First-principles data

When an O atom (neighbours Zn at 2.03 Å (which has 5 O), In at 2.05 Å (6 O), In at 2.14 Å (4 O); 3.57 Å from the defect) at an O vacancy holding one H (charge -1; as H on metal; the missing O was bonded to 1 In, 1 Ga and 1 Zn; nearest metals Zn at 1.6 Å, In at 2.0 Å, Ga at 2.5 Å, Zn at 3.1 Å and Zn at 3.5 Å) in a-InGaZnO4 model prepared by cooling at 270 K/ps is calculated with HSE06 on r2SCAN geometries (remark: such values missed their lab check; a learned potential made the glass; it may ionize in a larger cell; metals trap two of the electrons, and in HSE06 such forms are almost never as stable as charge +1; includes a lasting rearrangement of the glass), the oxygen-17 quadrupolar coupling C_Q is 5.52 MHz and the electric field gradient asymmetry parameter is 0.06.